Computed values

pyrite-type SnO2 in Pa-3, +1% biaxial strain in the (111) plane by GGA-PBEsol (remark: doubtful: the gap is so narrow that the bands may be inverted) -> electron effective mass m* 0.08 mₑ; vs measured: unstrained SnO2 (P42/mnm): electron mass = 0.3 m_e (density-of-states)
tetragonal chalcocite (Cu2S), under uniaxial strain of -1% in the [110] direction by r²SCAN+D3(BJ)-ATM -> electron effective mass m* 0.29 mₑ
In2AlN3 in P-3m1, +2.4% uniaxial strain along [11-20] by GGA-PBEsol -> electron effective mass m* 0.13 mₑ
rutile-type MgH2 by GLLB-SC -> electron effective mass m* 0.58 mₑ